Calculated properties

Q: What does r2SCAN+rVV10 give for the band of the rock of CH2 bonded to C and Ru (mixed with the twist of CH2 bonded to C and Ru; rock of CH3 bonded to C; the highest in wavenumber of 3 such; one mode per cell) at the reacting site after the step Ru(dmbd)(CO)3 → Ru(dmbd)(CO)2* + CO (dmbd = 2,3-dimethylbutadiene) on hydroxylated α-Al2O3(0001), with 15.3 bridging OH per nm² (1.4 nm² cell) (remark: such values missed their lab check in r2SCAN+rVV10; the product may have lower forms)?
A: The ω_harm is 1211 cm-1.

Task: estimate the r2SCAN+rVV10 result for the band of the antisymmetric C-H stretch of CH3 bonded to Al (4 modes per cell) at the reacting site before the step AlMe2* → AlMe* + Me* (earlier: AlMe3 monomer dissociates at its bond to Me) on bare a-InGaZnO4 (amorphous InGaZnO4) surface (A_cell = 1.2 nm²) (remark: such values missed their lab check in r2SCAN+rVV10; one small patch, and a learned potential made the glass).
Answer: harmonic vibrational frequency (intensity-weighted average) 3061 cm-1, band position with Morse anharmonic correction 2931 cm-1 and ν̃_harm with H replaced by ²H 2261 cm-1

Task: estimate the rev-vdW-DF2 result for the band of the antisymmetric N-H stretch of NH2 bonded to Si (one mode per cell) at the reacting site before the step N-HfCl3* + N2H4 → N-HfCl2(NHNH2)* + HCl (earlier: HfCl4 binds at N-H and loses Cl as HCl) on β-Si3N4(0001) covered with NH2 (6.0 nm⁻²) and NH (6.0 nm⁻²) (A_cell = 1.5 nm²) (remark: such values missed their lab check in r2SCAN+rVV10).
Answer: ω_harm 3526 cm-1

Q: What does PBEsol at r2SCAN's lattice give for the C-Ga pair (C_{O}–Ga_{i}) in beta-Ga2O3 (C2/m) (charge +3, at a 3-fold site of O, C1 symmetry, local vibrational mode: the only one found about its light atoms) (remark: its lab check passed, but had no case like this)?
A: The harmonic vibrational wavenumber is 866 cm-1.

Q: What does r2SCAN+rVV10 give for a gain peak (mostly the antisymmetric C-H stretch of CH3 bonded to O) in the infrared difference spectrum (after less before, reacting groups only, field normal to the surface, 20 cm-1 line width) of the step O-Hf(OMe)3* → O-HfH(OMe)2* + H2C=O (earlier: Hf(OMe)4 monomer binds at O-H and loses OMe as MeOH) on Q³ α-cristobalite SiO2(101) surface (4.9 SiOH nm⁻²) (A_cell = 1.6 nm²) (remark: such values missed their lab check in r2SCAN+rVV10; the product may have lower forms)?
A: The ω_harm is 3098 cm-1.

Q: What does RPBE at r2SCAN's lattice give for an Al atom occupying a Ga lattice site (Al_{Ga}) in GaN (charge 0, C3v symmetry, local vibrational mode: the 2nd highest of 2, in a phonon gap) (remark: its lab check passed, but had no case like this)?
A: The harmonic vibrational wavenumber is 381 cm-1.

Task: estimate the RPBE at r2SCAN's lattice result for the N-Si pair (N_{O}–Si_{Hf}) in HfZrO4 (Pc) (polar orthorhombic phase, Hf and Zr in alternate (001) planes, charge +3, at a 3-fold site of O, C1 symmetry, local vibrational mode: the highest of 2) (remark: its lab check passed, but had no case like this).
Answer: harmonic vibrational wavenumber 929 cm-1

Task: estimate the r²SCAN result for the H interstitial (H_{i}) in zircon (ZrSiO4) (charge +1, C1 symmetry, local vibrational mode: the 3rd highest of 4, a bend or wag of H across its bond to O, in a phonon gap) (remark: its lab check passed, but had no case like this).
Answer: harmonic vibrational wavenumber 813 cm-1 and harmonic LVM frequency with one ¹⁶O located 1.00 Å from the defect H replaced by ¹⁸O 809 cm-1

Q: What does RPBE at r2SCAN's lattice give for a vacancy of O next to interstitial H in cubic Y2O3 (Ia-3) (charge -1, C1 symmetry, local vibrational mode: the 2nd highest of 3)?
A: The harmonic vibrational wavenumber is 1097 cm-1.

Task: estimate the rev-vdW-DF2 result for the band of the rock of CH3 bonded to Si (mixed with the rock of CH3 bonded to Si and W; the higher in wavenumber of 2 such; one mode per cell) at the reacting site after the step SiMe3(NMe2) → SiMe3* + NMe2* on bare W(110) (1.1 nm² cell) (remark: such values missed their lab check in r2SCAN+rVV10; the product may have lower forms).
Answer: ω_harm 799 cm-1

Q: What does r2SCAN+rVV10 give for the band of the Sn-H stretch of SnH bonded to three Si (one mode per cell) at the reacting site after the step GeH4(g) → GeH3* + H* (at the two atoms of one dimer (bare Si and bare Sn)) on clean Si(001)-2×1 (2.4 nm² cell) (remark: the product may have lower forms)?
A: The ω_harm is 1869 cm-1, the band position with Morse anharmonic correction is 1802 cm-1 and the ν̃_harm with H replaced by ²H is 1327 cm-1.

Q: What does HSE06 at r2SCAN's lattice give for Mg on Al's site next to interstitial H in wurtzite AlN (P63mc) (charge 0, Cs symmetry, local vibrational mode: the 3rd highest of 3, a bend or wag of H across its bond to N)?
A: The harmonic vibrational wavenumber is 1016 cm-1.

Task: estimate the r²SCAN result for the Al-F pair (Al_{Ge}–F_{i}) in Ge (at the measured lattice, charge 0, C1 but nearly Cs symmetry, local vibrational mode: the 4th highest of 4) (remark: the cell may be too small).
Answer: harmonic vibrational wavenumber 363 cm-1

Task: estimate the rev-vdW-DF2 result for the band of the Al-C stretch of CH3 bonded to Al (mixed with the rock of CH3 bonded to Al; one mode per cell) at the reacting site before the step Cl* + AlMe2* → AlMe2Cl (earlier: AlMe2Cl monomer dissociates at its bond to Cl) on bare Ir(111) (1.0 nm² cell) (remark: such values missed their lab check in r2SCAN+rVV10).
Answer: ω_harm 667 cm-1

Task: estimate the r2SCAN+rVV10 result for the band of the O-H stretch of hydrogen-bonded OH bonded to two Hf (the lower in wavenumber of 2 such; one mode per cell) at the reacting site after the step N-H* + MoO2Cl2 → N-MoO2Cl* + HCl on amine-functionalized monoclinic HfO2(001) (3.8 bridging NH2 per nm², 3.8 bridging OH per nm²) (A_cell = 1.1 nm²) (remark: such values missed their lab check in r2SCAN+rVV10; the product may have lower forms).
Answer: ω_harm 2834 cm-1 and ν̃_harm with H replaced by ²H 2070 cm-1

Q: What does RPBE at r2SCAN's lattice give for the P-H pair (P_{In}–H_{i}) in InP (charge +1, C3v symmetry, local vibrational mode: the highest of 9 found about its light atoms, mainly a stretch of P-H) (remark: further local modes may be missing)?
A: The vibrational wavenumber in the harmonic approximation using a cell with 64 sites and a single k point is 2232 cm-1.

Q: What does RPBE at r2SCAN's lattice give for the N-vacancy pair (N_{P}–V_{Ga}) in GaP (charge -3, C3v symmetry, local vibrational mode: the 2nd highest of 2, in a phonon gap) (remark: its lab check passed, but had no case like this)?
A: The vibrational wavenumber in the harmonic approximation using a cell with 64 sites and a single k point is 294 cm-1.

Q: What does r²SCAN give for Sn on C's site next to interstitial C in C (Fd-3m) (charge +1, Cs symmetry, local vibrational mode: the highest of 4 found about its light atoms) (remark: the defect has a further local mode, which wasn't calculated)?
A: The harmonic vibrational wavenumber is 1970 cm-1 and the harmonic vibrational wavenumber after ¹²C → ¹³C isotopic substitution of the defect's C is 1924 cm-1.

Task: estimate the RPBE at r2SCAN's lattice result for the H-H pair (H_{i}–H_{i}) in rhombohedral LaAlO3 (charge +2, Ci symmetry, local vibrational mode: the highest of 5, shared by the defect's H and H).
Answer: harmonic vibrational wavenumber 3288 cm-1

Q: What does r2SCAN+rVV10 give for the band of the skeletal bend at Si bonded to three C and three Ru (mixed with the symmetric Ru-Si stretch of Si bonded to three C and three Ru; Ru-C stretch of CH3 bonded to Ru and Si; one mode per cell) at the reacting site before the step SiMe3* → SiMe2* + Me* (earlier: SiMe3(NMe2) dissociates at its bond to NMe2) on bare Ru(0001) (1.0 nm² cell) (remark: such values missed their lab check in r2SCAN+rVV10)?
A: The ω_harm is 335 cm-1 and the ν̃_harm with H replaced by ²H is 296 cm-1.

Task: estimate the rev-vdW-DF2 result for the band of the skeletal bend at C bonded to two C, Mo and N (mixed with the Mo-C stretch of C bonded to two C, Mo and N; the highest in wavenumber of 3 such; one mode per cell) at the reacting site after the step aniline → NHPh* + H* (aniline dissociates at a bond to H) on bare Mo(110) (1.1 nm² cell) (remark: such values missed their lab check in r2SCAN+rVV10; the product may have lower forms).
Answer: ω_harm 606 cm-1

Q: What does HSE06 at r2SCAN's lattice give for the C-S pair (C_{Si}–S_{C}) in 4H-SiC (4H polytype, charge +1, Cs symmetry, local vibrational mode: the only one, mostly of atoms other than the defect's C, in a phonon gap) (remark: its lab check passed, but had no case like this)?
A: The harmonic vibrational wavenumber is 702 cm-1.

Q: What does r²SCAN give for Si on La's site next to Sr on La's site in hexagonal La2O3 (P-3m1) (charge -2, C1 symmetry, local vibrational mode: the 2nd highest of 2, mainly a stretch of O-Si) (remark: its lab check passed, but had no case like this; the structure may be metastable in r2SCAN)?
A: The harmonic vibrational wavenumber is 678 cm-1, the ω_harm (defect ²⁸Si → ³⁰Si) is 670 cm-1 and the harmonic LVM frequency with one ¹⁶O located 1.72 Å from the defect Si replaced by ¹⁸O is 657 cm-1.

Q: What does r²SCAN give for the As-P pair (As_{Te}–P_{Te}) in CdTe (charge +2, C1 symmetry, local vibrational mode: the 5th highest of 5 found about its light atoms, mostly of atoms other than the defect's P) (remark: the defect has a further local mode, which wasn't calculated; may lie within the host's longitudinal optical band)?
A: The harmonic vibrational wavenumber is 168 cm-1.